First-principles data

KSbTe2 [C2/c]
functional: GGA-PBEsol
remark: without LO-TO splitting
highest zone-center phonon: 162 cm⁻¹

WMoPt2 [Cmmm]
functional: GGA-PBEsol
remark: without LO-TO splitting
highest zone-center phonon: 196 cm⁻¹

MgHfIrGa [F-43m]
functional: GGA-PBEsol
remark: without LO-TO splitting
highest zone-center phonon: 308 cm⁻¹

FePtP [No. 129]
functional: HSE
remark: without LO-TO splitting
highest zone-center phonon: 497 cm⁻¹

SrPtCuZn [No. 160], uniaxial [1$\bar{1}$00] strain of +2.4%, laterally clamped
functional: GGA-PBEsol
remark: without LO-TO splitting
highest zone-center phonon: 219 cm⁻¹

Au$_5$Cu [No. 123]
functional: HSE
remark: without LO-TO splitting
highest zone-center phonon: 183 cm⁻¹

In$_4$AlAsSb$_4$ [No. 160]
functional: r²SCAN
remark: without LO-TO splitting
highest zone-center phonon: 313 cm⁻¹

WNi$_6$Zn [No. 123], biaxial ε$_∥$ = +1%, (001) plane
functional: GGA-PBEsol
remark: without LO-TO splitting
highest zone-center phonon: 282 cm⁻¹

rock-salt TiC [Fm-3m]
functional: r²SCAN
remark: without LO-TO splitting
highest zone-center phonon: 509 cm⁻¹

Al3PAs2 [P3m1]
functional: GGA-PBEsol
remark: without LO-TO splitting
highest zone-center phonon: 426 cm⁻¹

Cd$_3$SeTe$_2$ [No. 44]
functional: GGA-PBEsol
remark: without LO-TO splitting
highest zone-center phonon: 179 cm⁻¹

LiCuF$_2$ [No. 166]
functional: GGA-PBEsol
remark: without LO-TO splitting
highest zone-center phonon: 554 cm⁻¹